DFT results

tetragonal V4O5 (space group I4/m, tetragonal) / DFT (r2SCAN) / volume 9.9 Å³/atom
frohbergite (FeTe2) / DD-r2SCANH with spin-orbit coupling / excess of the least direct gap over the band gap by DD-r2SCANH 0.47 eV
trigonal Dy2O2S (space group P-3m1, trigonal) / hybrid DFT (HSE06) (remark: 4f levels left out) / theoretical least direct gap 4.35 eV
hexagonal Lu3HfPt4Sn4 (space group P-62m, hexagonal) / DFT (r2SCAN) / formation energy -1.07 eV/atom
monoclinic Au2InSb (space group Pm, monoclinic) / DFT (r2SCAN) / formation energy -0.12 eV/atom
tetragonal BeGa2SnAs4 (space group I-42m, tetragonal) / HSE06 with spin-orbit coupling, on the junction's k-mesh / theoretical band gap of the junction's crystal, with spin-orbit coupling 1.40 eV
orthorhombic ZrSi2 (space group Cmcm, orthorhombic) / DFT (r2SCAN) / bulk modulus 130 GPa
cubic YSb (space group F-43m, cubic) / r2SCAN+rVV10 / shear modulus 4 GPa / Young's modulus 12 GPa